Simulation summary

At the r2SCAN+rVV10 level, Sc3TiN4 (No. 166) shows a mean surface energy of the equilibrium shape of 1.614 J/m², a share of the equilibrium shape on its main form of face of 100 %, a flatness of the equilibrium shape of 1, an elongation of the equilibrium shape of 1, a sphericity of the equilibrium shape of 0.81 and a formation energy of a 5 nm particle of -2.044 eV per atom.
At the r2SCAN+U level, CoTcAs2O6 (No. 15) shows a shear modulus of 33 GPa and a Young's modulus of 83 GPa.
According to GGA-PBEsol, a F interstitial (F_i) in V8C7 (No. 212) has a binding energy of one added F atom of 2.33 eV, a volume that one added F atom takes up of 5.2 Å³ and a change of the cell's net moment with one F atom added of 0.00 μB.
According to r²SCAN, KCu3S2 (No. 12) has a formation energy of -0.57 eV/atom.
According to HSE, Ga8Te12Se3 (No. 15) has a calculated band gap of 1.19 eV.
At the r²SCAN level, the (131) surface of HoNiGe3 (Cmmm) shows an adsorption energy of whole NH3 in r2SCAN of -1.08 eV.
At the r²SCAN level, Nb2BeGe (No. 38) shows a magnetic moment of 0.00 μB/atom.
According to r²SCAN, NpPt2Zn4 (No. 136) has a density of 12.34 g/cm³, an energy above competing phases of -48 meV/atom, a cohesive energy of 3.74 eV/atom and a states at Fermi level of 0.36 per eV per atom.
At the r2SCAN+rVV10 level, Y3Sb2Se (Immm) shows a density of 5.91 g/cm³, an energy above competing phases of -2 meV/atom, a cohesive energy of 5.19 eV/atom and a states at Fermi level of 0.28 per eV per atom.
According to r2SCAN+rVV10, cubic BaF2 (No. 225) has a magnetic moment of 0.00 μB/atom.
According to r²SCAN, Hf8C4N3 (No. 12) has a formation energy of -1.42 eV/atom.
At the r²SCAN level, MgZr4N (No. 15) (remark: the magnetic order is undecided) shows a magnetic moment of 0.13 μB/atom.
At the r2SCAN+rVV10 level, 2H-WSe2(0001) shows a surface energy of 0.20 J/m2.
According to a hydrogen-like model (on r2SCAN's band mass), a P interstitial (P_i) in Cd5ZnO6 (No. 12) (remark: a hydrogen-like estimate) has a defect's donor level, below the conduction-band bottom of 0.00 eV and a defect's deepest level, from the nearer band edge of 0.10 eV.
At the r²SCAN level, ScNi4P2 (P42/mnm) shows a formation energy of -0.86 eV/atom.
At the r2SCAN+DMFT at 600 K, paramagnetic level, Cu2NiSiO5 (No. 12) (double counting: following, kelvin: 600) shows a paramagnet's gap by DMFT of 3.2 eV, a paramagnet's largest lasting local moment along one axis by DMFT of 1.89 μB and a largest instantaneous local moment along one axis by DMFT of 1.92 μB.